Simulation summary

Compound & Case & Functional & Calculated energy band gap [eV] \\
\hline
pyrite-type MnSe$_2$ & r²SCAN-relaxed geometry & G0W0@r²SCAN with spin-orbit coupling & 1.40 \\